We ran RPBE on carbon segregated at the Ru(0001)∥N-terminated WC-type TaN(0001) coincidence interface (areal solute density 1/1.01 nm⁻², commensurate 16:13 surface cells, θ = 13.9°, ε(TaN) = 2.2%, 2.2%) (remark: not checked against measurements; an idealized interface, with no sites tried inside the TaN) and found that its energy change on moving the solute from an interstitial site in bulk Ru to the most stable segregation site is -0.53 eV. When Cd replacing Zr in monoclinic zirconia (charge state 0) is calculated with r²SCAN, the Zr Bader charge (mean of 4 atoms, 3.5 Å from defect centre) is 2.66 e, the O Bader charge (mean of 2 atoms, 3.6 Å from defect centre) is -1.30 e, the QTAIM charge of a single Zr atom 4.0 Å away from the defect centre is 2.64 e, the QTAIM charge of a single O atom 4.5 Å away from the defect centre is -0.75 e and the QTAIM charge of a single Zr atom 5.4 Å away from the defect centre is 2.67 e. We ran RPBE//r2SCAN+rVV10 on the reaction C2H2(g) → C2H2* (addition to dangling bonds; one C atom bonds to each site) at two top atoms that surface each other across a trough (bare Ge and bare Ge) on otherwise H-terminated Si(110) (1.25 nm² surface cell) (remark: r2SCAN+rVV10 missed its lab check on barriers; a lower path may exist) and found that its Ea (relative to the adsorbed state) is 0.17 eV, its apparent activation energy (TS relative to the separated reactants) is 0.27 eV, its barrier for the reverse reaction is 1.73 eV and its overall barrier height, largest energy difference between any state and a later, higher one is 0.27 eV. When a dangling bond on an N atom bonded to two Si, near Si3N4/polar-Al0.25Ga0.75N interfaces (2.7 Å into the amorphous Si3N4 from interface 1, the metal face, (0001), of Al0.25Ga0.75N against Si3N4, total charge 0, reaction: N-H → bare N + H on a nearby anion) is calculated with r2SCAN + transition-state theory with a kT/h prefactor (remark: one path at one site in one model; not checked against measurements), the log10 of the zero-point-energy-corrected forward reaction frequency in Hz (s⁻¹) at 125 °C is 2.3 and the log10 of the zero-point-energy-corrected forward reaction frequency in Hz (s⁻¹) at 400 °C is 6.9. We ran LDA on r2SCAN+rVV10 geometries on the Ru/o-Hf0.5Zr0.5O2/Ru stack in short circuit ((111)-oriented Pca2_1 film, (0001)-oriented metal) (6 cation planes thick, ordered alloy, hcp Ru strained to fit the film, abrupt single-domain model, polarization counted from cubic fluorite, with 1 O added for each outermost cation at its top interface, at the top electrode) (remark: the same calculation in r2SCAN+rVV10 missed its lab check; includes any change in the interface's bonding) and found that its change in electron Schottky barrier height on polarization reversal (P away from minus toward the electrode) is -0.02 eV. When an O atom (neighbours Ga at 1.86 Å (which has 4 O), Ga at 1.89 Å (5 O), Ga at 1.94 Å (5 O)) in Ga2O3 with an amorphous structure (no defects, quench #1, broadening = 1 eV, energy calibrated to expt. ZnO peak) is calculated with r2SCAN with half a core hole (remark: not checked against measurements; a learned potential made the glass), the O K-edge XAS peak cross-section (1st of 3 peaks) is 1.27 Mb, the absolute height of the 2nd of 3 peaks in the oxygen K-edge absorption spectrum is 1.34 Mb and the σ_peak (O K-edge XAS, peak 3 of 3) is 0.43 Mb. When an O atom (bonded to 3 In at 2.01 to 2.16 Å) in a-InGaO (In:Ga = 3:1) (melt-quench model no. 2, without defects) is calculated with LAK on r2SCAN geometries (remark: such values missed their lab check; a learned potential made the glass), the C_Q(¹⁷O) is 3.43 MHz. When extra O atom at an interstitial site near the amorphous HfO2/amorphous InGaZnO4 interface (0.5 Å into the amorphous HfO2 from interface 1, bonded to 1 O + 1 Zn at charge +2, bonded to 1 Hf + 1 In + 1 Zn at charge -2) is calculated with HSE (remark: one site in one model; shallow levels aren't counted; includes a wider rearrangement of the stack; the defect moves or rebonds away from this site; a broken-symmetry spin state; its depth differs with its charge), the stable charge state q at EF = EV (amorphous InGaZnO4) is 2 e and the stable charge state at the CBM of amorphous InGaZnO4 is -2 e.